Task: estimate the HSE06 on r²SCAN geometries result for an O atom (bonded to 2 In and 1 Ga at 1.85 to 2.18 Å) in low-density amorphous structure of InGaZnO4 at 4.75 grams per cubic centimetre (quenched structure 3, no defects) (remark: such values missed their lab check; a learned potential made the glass).
Answer: oxygen-17 quadrupolar coupling C_Q 5.95 MHz

Task: estimate the r²SCAN result for an O atom (bonded to 3 In and 1 Zn at 2.05 to 2.16 Å) in indium zinc oxide (amorphous, 5 In per 1 Zn) (quenched structure 1, no defects) (remark: such values missed their lab check; a learned potential made the glass).
Answer: oxygen-17 quadrupolar coupling C_Q -1.69 MHz and asymmetry parameter η of the electric field gradient tensor 0.34

Q: What does HSE06 on r²SCAN geometries give for an O atom (bonded to 3 Ga; 3.31 Å from the defect) at interstitial H (charge -1; as a hydroxyl; nearest metals Ga at 2.4 Å, Ga at 2.4 Å, Zn at 2.9 Å, Ga at 2.9 Å and Ga at 3.3 Å) in gallium zinc oxide (amorphous, 5 Ga per 1 Zn) (remark: such values missed their lab check; a learned potential made the glass; metals trap two of the electrons, and in HSE06 such forms are almost never as stable as charge +1)?
A: The oxygen-17 quadrupolar coupling C_Q is 6.68 MHz.

Task: estimate the LAK on r²SCAN geometries result for an O atom (bonded to 2 Ga and 1 Zn; 3.39 Å from the defect) at interstitial H (charge -1; as H on metal; nearest metals Zn at 1.6 Å, Zn at 1.8 Å, Zn at 2.8 Å, Zn at 3.2 Å and Ga at 3.3 Å) in amorphous Ga-Zn oxide (Ga:Zn = 1:2) (remark: such values missed their lab check; a learned potential made the glass; usually not the lowest form at this charge; includes a lasting rearrangement of the glass).
Answer: oxygen-17 quadrupolar coupling C_Q 4.25 MHz

Task: estimate the r²SCAN result for an O atom (bonded to 2 In and 2 Zn; 3.69 Å from the defect) at an O vacancy holding two H (charge +2; as one H on metal and a hydroxyl; the missing O was bonded to 3 In; nearest metals In at 1.9 Å, In at 2.1 Å, In at 2.3 Å, In at 3.1 Å and Ga at 3.3 Å) in a-In–Ga–Zn–O with cation ratio In:Ga:Zn = 2:1:1 (remark: such values missed their lab check; a learned potential made the glass; the sign means little, as η is near 1).
Answer: oxygen-17 quadrupolar coupling C_Q 1.37 MHz and asymmetry parameter η of the electric field gradient tensor 0.93